Al(CH<sub>3</sub>)<sub>3</sub> adsorbed on F-precovered (16.7 nm⁻²) Al-terminated RuAl(100), lateral cell area: 1.07 nm² / rev-vdW-DF2 (remark: the surface itself rearranges; an adsorbed state may be short-lived) / Al-C bond length within the adsorbate 1.97 Å